DFT results

DFT (r2SCAN) predicts that the (11-20) surface of FeCo3Ge (space group R3m) has a specific surface energy of 1.93 J m-2.

DFT (r2SCAN) gives the (001) surface of MnMoN2 (space group Pbcm) a specific surface energy of 1.78 J m-2.

DFT (r2SCAN) gives the (112) surface of Mg3Ga3Al (space group Imm2) a specific surface energy of 0.66 J m-2.

DFT (r2SCAN) gives the Nb$_{4}$W$_{2}$Mo$_{3}$ (12$\bar{3}$3) surface (space group P$\bar{3}$m1) a specific surface energy of 3.13 J m-2.

DFT (r2SCAN) gives the Ti$_{7}$W$_{8}$ (310) surface (space group P4$_{2}$/mnm) a specific surface energy of 2.73 J m-2.

r²SCAN+rVV10 gives the Hg$_{3}$BeSe$_{4}$ (101) surface (space group I$\bar{4}$2m) a specific surface energy of 0.43 J m-2.

DFT (r2SCAN) predicts that the (10-10) surface of U2Co3Si (space group P63/mmc) has a specific surface energy of 2.25 J m-2.

DFT (r2SCAN) predicts that the (100) surface of CoGeS (space group P21/c) (no spin) has a specific surface energy of 1.06 J m-2.

DFT (r2SCAN) predicts that the PrNi$_{2}$Sn$_{2}$ (116) surface (space group I4/mmm) (nonmagnetic calculation) has a specific surface energy of 1.03 J m-2.

DFT (r2SCAN) gives the NbSiO$_{4}$ (001) surface (space group Pmmn) (remark: may be polar) a specific surface energy of 1.07 J m-2.

DFT (r2SCAN) predicts that the (112) surface of Hf5Ge3 (space group I4/mcm) has a specific surface energy of 1.85 J m-2.

DFT (r2SCAN) predicts that the LiBiF$_{4}$ (123) surface (space group I4$_{1}$/a) has a specific surface energy of 0.46 J m-2.

DFT (r2SCAN) gives the SrRh$_{12}$B$_{6}$ (01$\bar{1}$2) surface (space group R$\bar{3}$m) a specific surface energy of 2.07 J m-2.

DFT (r2SCAN) gives the AgMnInTe$_{3}$ (31$\bar{1}$) surface (space group Cm) a specific surface energy of 0.32 J m-2.

r²SCAN+rVV10 predicts that the Sn$_{6}$S$_{5}$ (131) surface (space group C2/m) has a specific surface energy of 0.25 J m-2.

DFT (r2SCAN) predicts that the KLi$_{3}$PbO$_{4}$ (120) surface (space group P$\bar{1}$) has a specific surface energy of 0.63 J m-2.

r²SCAN+rVV10 gives the Cu$_{2}$ZnSiTeSe$_{3}$ (001) surface (space group Cm) a specific surface energy of 0.52 J m-2.

r²SCAN+rVV10 predicts that the TbAl$_{2}$Ge$_{2}$ (10$\bar{1}$3) surface (space group P$\bar{3}$m1) has a specific surface energy of 0.93 J m-2.

DFT (r2SCAN) gives the inverse perovskite Ca$_{3}$SnO (110) surface (remark: may be polar) a specific surface energy of 1.41 J m-2.

DFT (r2SCAN) gives the CdGaSbS (320) surface (space group Pca2$_{1}$) a specific surface energy of 0.42 J m-2.

DFT (r2SCAN) gives the Li$_{2}$EuSiTe$_{4}$ (101) surface (space group I$\bar{4}$2m) a specific surface energy of 0.37 J m-2.

DFT-PBEsol predicts that the simple cubic BaBiO$_{3}$ (221) surface has a specific surface energy of 0.54 J m-2.

DFT (r2SCAN) predicts that the ordered Cd$_{0.2}$Zn$_{0.8}$Se (100) surface (space group I$\bar{4}$) has a specific surface energy of 0.53 J m-2.

DFT (r2SCAN) predicts that the KSr$_{3}$Nb$_{4}$O$_{12}$ (211) surface (space group Im$\bar{3}$m) has a specific surface energy of 1.51 J m-2.

DFT (r2SCAN) predicts that the (211) surface of BeSnP2 (space group I-42d) (remark: may be polar) has a specific surface energy of 1.03 J m-2.

DFT (r2SCAN) predicts that the Eu$_{2}$RhH$_{6}$ (111) surface (space group Fm$\bar{3}$m) has a specific surface energy of 0.58 J m-2.

DFT (r2SCAN) gives the (111) surface of Cu2HfGa (space group Fm-3m) a specific surface energy of 1.79 J m-2.

DFT (r2SCAN) predicts that the YScSiO$_{5}$ (10$\bar{1}$) surface (space group C2/c) has a specific surface energy of 1.17 J m-2.

r²SCAN+rVV10 predicts that the Y$_{2}$MoO$_{3}$(SeO$_{3}$)$_{3}$ (01$\bar{2}$) surface (space group P$\bar{1}$) has a specific surface energy of 0.66 J m-2.

DFT (r2SCAN) gives the Ag$_{2}$InGaS$_{4}$ (102) surface (space group I$\bar{4}$2m) a specific surface energy of 0.42 J m-2.

r²SCAN+rVV10 predicts that the (102) surface of Na5AsSe4Br2 (space group Amm2) has a specific surface energy of 0.33 J m-2.

DFT (r2SCAN) gives the NdCd$_{4}$O(BO$_{3}$)$_{3}$ (20$\bar{1}$) surface (space group Cm) a specific surface energy of 0.68 J m-2.